Calculated properties

formula; space group; case; functional; result
Ga5N2PAs2; Cm; neutral As vacancy (site 2 of 2), 30-atom cell, from the pure elements; MACE-MPA-0+D3(BJ) (machine-learned potential); ΔE_f 1.0 eV
(101̄0)-oriented MgPd₃Cu₂ surface; P3̄m1; 14.7 Å thick film; r2SCAN+SOC; electronic DOS in a window of about ±0.2 eV centered on the Fermi energy 0.251 states/eV per atom